Simulation summary

InGaZnO₄ quenched into the amorphous state at 270 K ps⁻¹, O atom (bonded to 2 Ga and 1 Zn; 2.58 Å from the defect) at an O vacancy (charge +2; the missing O was bonded to 2 In and 1 Ga; nearest metals Ga at 1.9 Å, In at 2.4 Å, In at 2.6 Å, Ga at 3.5 Å and Ga at 3.5 Å) / HSE06 on r2SCAN geometries (remark: such values missed their lab check; a learned potential made the glass; the sign means little, as η is near 1) / NQCC C_Q for ¹⁷O: 5.47 MHz